First-principles data

With PBEsol on rescaled r2SCAN geometries, we obtain for a suspended (100)-oriented film, 0.67 nm in thickness, of Mo<sub>3</sub>Si (trimolybdenum silicide) (space group #223) (5 atomic layers, both faces Mo/Si-terminated) a DOS at E<sub>F</sub> of 0.911 states/(eV atom). Calculations on S on O's site in InGaZnO4 (space group P2/m) (Ga and Zn ordered in rows, charge +1, spin 1/2, on the O site with 2 Ga and 2 Zn at a mean 2.03 Å, about Cs symmetry, nucleus: Ga with 3 O at 1.82 to 1.89 Å and 1 S at 2.25 Å, 2.25 Å from the atom with the most spin, mean of 2 alike) with r2SCAN on HSE06 geometries (remark: this charge is never the stable one) yield a Voronoi spin population of the atom of -0.006 electrons. With rev-vdW-DF2, we obtain for CH<sub>3</sub>CH<sub>2</sub>O on the (111) surface of rhodium precovered with 6.0 chlorine atoms per nm² (1.01 nm² cell) a net atoms-in-molecules (AIM) charge of the adsorbate of -0.36 e, an adsorption-induced work function change of -0.27 eV and a highest-frequency harmonic mode of the adsorbate of 3020 1/cm. With r2SCAN, we obtain for wurtzite AlN doped with 50% Sc on the cation sites ((0001) film at -2% biaxial strain, one quasi-random Al24Sc24N48 cell, uniform polarization reversal through the layered hexagonal structure) (remark: not checked against measurements) an energy barrier for polarization reversal of 213.3 meV per formula unit and a total energy change on polarization reversal with the dopant configuration frozen of 2.5 meV per formula unit. Calculations on gaseous La(SH)2 (name: bis(sulfanyl)lanthanum) with CCSD(T)//ωB97X-D3(BJ) (remark: not checked against measurements; a ground state's spin is unsure) yield an adiabatic electron affinity E<sub>ea</sub> of 1.46 eV and an anion vertical electron detachment energy (VEDE) of 1.48 eV. Calculations on the gas-phase dissociative ionization e⁻ + GaCl2(NSi2H6) → GaCl2 + NSi2H6⁺ (rearranged) + 2 e⁻ with CCSD(T)//ωB97X-D3(BJ) (remark: not checked against measurements) yield a 0 K thermochemical limit for the reaction of 9.86 eV. With PBEsol, we obtain for Ca-doped SrHfO<sub>3</sub> perovskite (4 Ca replacing Sr per 8 f.u.) (one quasi-random cell, stress-free, space group Pm, pseudocubic axes a ≤ b ≤ c, single domain at 0 K and fixed strain) (remark: the same calculation in r2SCAN+rVV10 missed its lab check; the perovskite cell's tilts and polarity may come from its cation order; the cell is polar, so this may be a frozen ferroelectric's response) an average total (electronic + ionic) dielectric constant of 30.9, an ε<sub>a</sub>(0) of 37.0, a static dielectric constant along b of 29.8 and a static relative permittivity along the c axis of 25.9. Calculations on IrCl3* + Zn* -> IrCl2* + ZnCl* on Ir (111) with harmonic transition-state theory on optB88-vdW//rev-vdW-DF2 (remark: the same calculation in rev-vdW-DF2 missed its lab check on barriers; a bond is so stretched that an adsorbate may be little more than its pieces; the saddle is only one stage's, and another may be higher; DFT didn't follow the whole path) yield a lg(k<sub>rev</sub>/s⁻¹) at 300 °C, site-normalised, unit coverages of 5.7. With rev-vdW-DF2//r2SCAN+rVV10, we obtain for ZnEt2 adsorbed on β-Si3N4(0001) with 6.0 NH2 and 6.0 NH per nm² (coverage 0.67 per nm², intact) (remark: not checked against measurements) an adsorption energy (negative if bound) of -0.52 eV. Calculations on P substituting for W at the coincidence interface of tetragonal WSi2(110) with Si-terminated 3C-SiC(111) (one solute atom per 0.71 nm², matched at 4:9 surface cells, rotated by 0.2°, SiC strained by -1.7% and -2.5%) with PBEsol (remark: not checked against measurements; an idealized interface, with no sites tried inside the SiC) yield a minimum segregation energy over all sites, relative to a substitutional site in bulk WSi<sub>2</sub> (negative if bound) of -2.76 eV. With PBEsol, we obtain for S at the Σ11 (113)[1-10] symmetric tilt grain boundary in bcc Mo (one solute atom per 0.99 nm²) (remark: the same calculation in r2SCAN missed its lab check) an impurity segregation energy from substitutional solution in bulk molybdenum, energetically most favourable site (negative if bound) of -2.47 eV. With PBE0-D3(BJ)//ωB97X-D3(BJ), we obtain for e + SnF<sub>2</sub>Cl<sub>2</sub> → Cl + SnF<sub>2</sub>Cl+ + 2e (dissociative ionization, gas phase) (remark: not checked against measurements) a 0 K thermochemical limit for the reaction of 13.05 eV. Calculations on Au adatom on free-standing monolayer GaTe with HSE06 (remark: the same atoms are lower as another defect; such values missed their lab check) yield a (+/0) thermodynamic transition level above the valence band edge of 0.85 eV, a (+/0) thermodynamic transition level below the conduction band edge of 1.33 eV, a defect level ε(+1/0) with respect to the vacuum level of -4.88 eV, a (0/−) thermodynamic transition level above the valence band edge of 1.92 eV, a (0/−) thermodynamic transition level below the conduction band edge of 0.25 eV and a defect level ε(0/-1) with respect to the vacuum level of -3.81 eV. With r2SCAN+rVV10, we obtain for the reaction PH2* → PH* + H* (decomposition of an adsorbed fragment; the group's H moves to a surface Si atom that is two bonds from its site, and its P atom bonds to a surface Si atom that is two bonds from its site) at the two atoms of one dimer (Si-PH2 and Ge-H) on otherwise clean Si(001)-2×1 (2.36 nm² cell) (remark: not checked against measurements; a bare dimer is flat rather than buckled in some state) an E<sub>rxn</sub> of -0.43 eV and an E<sub>rxn</sub> to the product, at the best site located of -0.63 eV. Calculations on a C atom (in C4H10Ga; bonded to 2 H, C and Ga; one of 2 alike) of the adsorbed product of the step O-H* + GaEt3 → O-GaEt2* + C2H6 on α-cristobalite SiO<sub>2</sub>(101) with 4.9 Q³ silanols/nm² (coverage 0.61 per nm²) with r2SCAN on r2SCAN+rVV10 geometries (remark: the product may have lower forms) yield a C Bader charge (ground state) of -0.28 e, a final-state partial charge on C from Bader analysis, including the charge of the core hole of -1.15 e, an increase in the adsorbate's Bader electron population with the core hole (an overestimate of the charge transfer) of 0.11 and a spread of initial-state C 1s binding-energy shifts over like sites (maximum minus minimum) of 0.11 eV. Calculations on a suspended (110)-oriented film, 1.17 nm in thickness, of Ta (tantalum) (space group #229) (5 atomic layers) with RPBE on rescaled r2SCAN geometries (remark: this method missed its lab check on elements' work functions) yield a workfunction ϕ of 4.61 eV.